Calculated properties

Within HSE06, Sr on Ga's site in β-Ga2O3 in C2/m (charge 0, spin 1/2, on the Ga site with 6 O at a mean 2.00 Å, about C1 symmetry, nucleus: O with 3 Ga at 1.86 to 2.05 Å, 2.38 Å from the atom with the most spin) (remark: a lower, rearranged state exists) is found to have a local p-channel spin population (PAW-sphere projection) of 0.260 electrons.
Within r2SCAN, Ar_i migration in ZrSi2 in Cmcm (stable site: Ar on an Si site with the Si kicked out, topmost saddle for [100] hopping, Ar surrounded by 3 Zr and 8 Si, host Si pushed off-site) is found to have a partial charge on argon from Bader analysis of -0.22 e and a QTAIM atomic basin volume of Ar of 16.6 Å3.
Within LC-ωPBE-D3(BJ)/SMD//B3LYP-D4, the F⁻-mediated oxidation of the Si-Si linkage of cluster SiHF2-SiH3 (silicon model) by H2O2 in H2O (extra explicit H2O: 3, etchant: 1 M and preassociated, oxidation: multistep) (remark: this method missed its lab check; the change with temperature is unreliable) is found to have a log10 of the per-bond transition state theory rate in s⁻¹ at 80 °C with 1 M preformed etchant complex of 1.4.
Within PBEsol, the vacancy-oxygen pair (V_Lu–O_i) in Al2Lu in Fd-3m (remark: not checked against measurements) is found to have a ΔEf relative to the most stable O site (Al-rich limit set by E_f = 0 for a native defect) of 0.73 eV, a ΔEf relative to the most stable O site (Lu-rich limit set by E_f = 0 for a native defect) of 2.77 eV and a formation energy above that of the most favorable O site, for chemical potentials at the middle of their allowed range of 1.75 eV.
Within transition-state theory with Eckart tunneling on CCSD(T)//ωB97X-D3(BJ), the abstraction reaction ZrF4 + SiCl3 → ZrF3 + SiCl3F in the gas phase (remark: not checked against measurements; its basis overbinds saddles with such heavy atoms, so the barrier is probably too low) is found to have a log₁₀[k∞(100 °C)/(cm³ molec⁻¹ s⁻¹)] of -18.1, a log₁₀[k∞(200 °C)/(cm³ molec⁻¹ s⁻¹)] of -17.4, a log₁₀[k∞(300 °C)/(cm³ molec⁻¹ s⁻¹)] of -16.9 and a log₁₀[k∞(400 °C)/(cm³ molec⁻¹ s⁻¹)] of -16.5.
The sulfur-arsenic pair (SO–AsSi) in low quartz (SiO2) (charge 0, spin 1/2, about C1 symmetry, nucleus: Si with 4 O at 1.61 to 1.62 Å, 3.96 Å from the atom with the most spin) was studied in r²SCAN on HSE06 geometries (remark: the isotropic part lacks core polarization), where its isotropic hyperfine interaction with the ²⁹Si nucleus equals -12.4 MHz and its b(²⁹Si) (A∥ = a + 2b) equals -0.80 MHz.
Interstitial Fe in In4AsP3 in P-43m (an ordered alloy, in the growth that favours it most, with chemical potentials relative to the elements of -0.25 eV for Fe) was studied in r²SCAN+rVV10 with HSE06 band edges (remark: a lower state may be missing; not checked against measurements), where its defect formation energy of the +3 charge state for EF at the valence band edge equals 1.00 eV, its defect formation energy of the +2 charge state for EF at the valence band edge equals 0.97 eV, its defect formation energy of the +1 charge state for EF at the valence band edge equals 1.48 eV and its formation energy with the Fermi level at midgap equals 2.05 eV.
Within r2SCAN, the beryllium-calcium pair (Be_i–Ca_Ga) in α-GaN (charge +1, C1 but nearly Cs symmetry, local vibrational mode: the 4th highest of 9 found about its light atoms, in a phonon gap) (remark: further local modes may be missing) is found to have a largest single-atom fractional contribution to the kinetic energy of the mode among 3 nearby nitrogen atoms of 0.19, a mode kinetic energy fraction on the 2nd-largest contributor of 3 nearby N atoms of 0.19, a fraction of the mode's kinetic energy localized on the defect's Be atom of 0.15, a normalized kinetic energy distribution (KED) weight in the mode for a neighboring N atom 1.67 Å away from the defect's Be of 0.07, a normalized kinetic energy distribution (KED) weight in the mode for a neighboring N atom 1.68 Å away from the defect's Be of 0.06 and a normalised kinetic energy distribution (KED) weight of the N atom contributing 3rd most to the mode out of 3 nearby of 0.05.